{"formula": "Sr2Bi2O2Se3", "sg": "#12", "case": "As-for-Se substitution (As_Se) (10-fold site), site fraction 1/9", "xc": "PET-MAD-S 1.6 (machine-learned potential)", "substitutional energy [eV]": 1.7}
{"formula": "MoP2", "sg": "#36", "case": "Ru-for-Mo substitution (Ru_Mo), site fraction 1/12", "xc": "TM", "remark": "doubtful: it includes the strain energy of another functional's geometry", "substitutional energy [eV]": 0.8}
{"formula": "KNaCdSnS4", "sg": "#82", "case": "Ga-for-Cd substitution (Ga_Cd), site fraction 1/4", "xc": "DFT-PBEsol", "substitutional energy [eV]": 0.8}
{"formula": "Ta2W", "sg": "#12", "case": "Mo-for-W substitution (Mo_W), site fraction 1/12", "xc": "WC", "remark": "doubtful: it includes the strain energy of another functional's geometry", "substitutional energy [eV]": -0.1}